Simulation summary

PET-OMat-S (machine-learned potential) run on Mn2CoZn (P4mm), ε_biax = +0.75% in the (100) plane finished: energy relative to the unstrained cell = -0.833 meV/atom, mean in-plane stress, positive in tension = 0.664 GPa
PET-OMat-S (machine-learned potential) run on Ti3Al3Si2C4 (P-3m1) finished: formation energy = -0.30 eV per atom
r2SCAN+SOC run on Zr5NbC2N4 (Amm2) finished: computed band gap = 0.00 eV
DFT (r2SCAN) run on KTlHfF6 (P312) finished: mean electron effective mass = 1.19 electron masses
DFT (r2SCAN) run on perovskite potassium zinc fluoride, P = 5 GPa finished: computed smallest direct gap = 7.083 eV
hybrid DFT (HSE06) run on SrMgZn2 (R-3m) finished: volume = 26.3 Å³ per atom
hybrid DFT (HSE06) run on Sr2Sc2O5 (C2/m), fixed Ba2Sc2O5 cell finished: computed smallest direct gap = 4.754 eV
DFT (r2SCAN) run on CaAg2Se2 (P-3m1) finished: computed band gap = 1.01 eV
PET-MAD-S 1.6 (machine-learned potential) run on stannite CuZn2InS4 (I-42m), +2.4% uniaxial strain along [110], other dimensions held (remark: without LO-TO splitting) finished: highest zone-center phonon frequency = 318 cm⁻¹
DFT-PBEsol run on Ag2SnH6 (P-3m1) finished: density of states within about 0.2 eV of the Fermi level = 0.113 states/eV per atom
hybrid DFT (HSE06) run on MoCoRh5Ge (Pmmm) finished: computed band gap = 0.00 eV
DFT (r2SCAN) run on CrF3 (chromium(III) fluoride) (R-3c) finished: volume = 11.6 Å³ per atom
DFT (r2SCAN) run on Pt2Ni2CuRu3 (Fmmm), ε_biax = +2% in the (001) plane (remark: without LO-TO splitting) finished: highest zone-center phonon frequency = 252 cm⁻¹
hybrid DFT (HSE06) run on kesterite CZTSe, ε_biax = +2% in the (001) plane finished: computed smallest direct gap = 0.681 eV [measured: unstrained Cu2ZnSnSe4 (I-4): band gap = 1.0 eV (direct)]
AM05 run on BaSO4 (barium sulfate) (I41/amd) finished: mean electron effective mass = 0.54 electron masses
SevenNet-l3i5 (machine-learned potential) run on anti-CdI2-type dititanium oxide (P-3m1), +2% strain applied along the [1-100] axis finished: volume = 12.5 Å³ per atom
SCAN run on Cd6Be2Se5Te3 (P3m1) (remark: doubtful: it includes the strain energy of another functional's geometry) finished: formation energy = -0.55 eV per atom
DFT-PBEsol run on SrMgZnIn2 (I-4m2) finished: volume = 25.3 Å³ per atom
DFT (r2SCAN) run on Cd3ZnSe2Te2 (P3m1) finished: mean electron effective mass = 0.10 electron masses
HSE06+D3(BJ) run on Te2Se (R3m) finished: computed smallest direct gap = 0.957 eV
HSEsol run on Nb2Zn (P4/nmm) finished: bulk modulus = 151 GPa
PET-OMat-S+D3(BJ) (machine-learned potential) run on Ga4AlAs3N2 (C2) finished: transverse speed of sound in a polycrystal = 3.311 km/s, elastic Debye temperature = 423.5 K
DFT-PBEsol run on WCu5 (P-62m) finished: formation energy = 0.25 eV per atom
DFT (r2SCAN) run on Na2HfBr2I4 (C2/m) finished: lowest optical phonon at the zone centre (negative if imaginary) = 14.22 cm⁻¹